* monoclinic HfO2 (P21/c), interstitial Fe, net spin 3 μB at charge +3 and 4 μB at charge +2: r²SCAN + one-dimensional multiphonon theory with HSE06 coupling (remark: the spin is unsure; a lower electronic state was found; the host also self-traps holes; the repulsion is overstated; such values missed their lab check badly, and real capture can be far faster) direct multiphonon-emission cross section for valence-band hole capture at 300 K, q = +2 4.6e-20 cm²
* 4H-SiC (P63mc), Ti on Si's site next to interstitial H, on the quasi-cubic site of Si, net spin 0 μB at charge +1 and 1 μB at charge 0: r²SCAN + one-dimensional multiphonon theory with HSE06 coupling (remark: one charge is never the lowest (negative U); one vibration describes it poorly; the carrier changes its orbital on the way; from an extrapolated curve; other routes probably dominate; such values missed their lab check badly, and real capture can be far faster) electron capture cross section by direct multiphonon emission at 300 K for the defect in charge state +1 3.8e-14 cm²
* anatase (TiO$_{2}$), $\mathrm{Fe_{Ti}}$ defect, net spin 3 μB at charge +1 and 4 μB at charge 0: HSE06 + one-dimensional multiphonon theory (remark: the same atoms are lower as another defect; the host also self-traps holes; such values missed their lab check badly, and real capture can be far faster) direct multiphonon-emission cross section for valence-band hole capture at 300 K, q = 0 1.1e-16 cm², direct multiphonon-emission cross section for valence-band hole capture at 150 K, q = 0 1.6e-16 cm², direct multiphonon-emission cross section for valence-band hole capture at 450 K, q = 0 8.1e-17 cm², C$_{p}$ (300 K, direct multiphonon capture, defect charge q = 0 before capture) 1e-09 cm³/s, activation energy of the hole capture cross section near 300 K for charge state 0 -0.02 eV